| Crystal | System | Method | Remark | Etch product desorption energy [eV] |
|---|---|---|---|---|
| α-AlF3(01-12) with one added AlF3 unit | reaction AlH* + 2 F* → AlHF2(g) at the added Al atom (originally bonded to 5 F), 1.92 nm² cell | HSE06-D3(BJ)//r2SCAN+rVV10 | not checked against measurements | 3.08 |